Calculated properties

According to HSE, ordered W₀.₅Mo₀.₅Te₂ (P6̄m2) (at 4 GPa) has a computed band gap of 0.85 eV.
According to r²SCAN, ordered Ge₀.₂Si₀.₈C (R3m) has an average electron effective mass of 0.30 mₑ.
According to DFT-LDA, La2FeAlO6 (I4/m) has a mean density of states in a window of roughly ±0.2 eV centred on EF of 0.317 states/eV per atom, a spin polarization near EF of -9.57 % and a highest spin moment of any atom of 3.666 μB.
According to r²SCAN, AgIn₃ (P6̄m2) has a computed band gap of 0.00 eV.
According to GGA-PBE, MoRh9 (P-6m2) (remark: doubtful: it includes the strain energy of another functional's geometry) has a ΔHf of 0.01 eV/atom.
According to PET-OMAD-S+D3(BJ) (machine-learned potential), SbSBr (Pnma) (+2.25% (001) biaxial strain, out-of-plane dimension fixed) has a strain energy per atom of 5.470 meV per atom and an average in-plane stress (σxx + σyy)/2 (tensile > 0) of 1.504 GPa.
At the HSE06@PBE level, Ge₃Sn₂SiN₈ (Pm) (uniaxially strained by +1% along [100]) shows a computed direct band gap of 2.788 eV.
According to GGA-PBE, CoNi₃V₈ (Pm3̄m) has a volume of 14.5 Å3/atom.
According to GGA-PBE, CoAuIn₂ (Cmmm) (+1% biaxial strain parallel to (100)) has a strain energy per atom of 1.395 meV per atom and an average in-plane stress (σxx + σyy)/2 (tensile > 0) of 1.173 GPa.
Measurements on TiO2 (TiO2(B)) find a band gap of 3.0 eV (n-type). According to GFN1-xTB (tight binding), cubic TiO₂ (Fm3̄m) has a computed band gap of 0.44 eV.
According to GGA-PBEsol, MgPbO₂ (P4/nmm) (uniaxially strained by +1.6% along [001]) has a volume of 18.3 Å3/atom.
According to GGA-PBE, SrCo₉Ge₄ (I4/mcm) has a cell parameter a of 7.921 Å and a c of 11.89 Å.
At the GW (G0W0 from PBE) level, Sn₂GeSiO₈ (P2/m) shows a computed direct band gap of 3.303 eV.
According to rev-vdW-DF2, PbSiSe₃ (R3m) has a volume of 25.3 Å3/atom.
According to GGA-PBE, NaBiSeTe (R3m) (remark: doubtful) has a reciprocal of the direction-averaged inverse hole effective mass of 0.547 mₑ.
At the PBE+D3 level, AuGaS₂ (P6̄m2) (remark: doubtful: it includes the strain energy of another functional's geometry) shows a ΔHf of -0.09 eV/atom.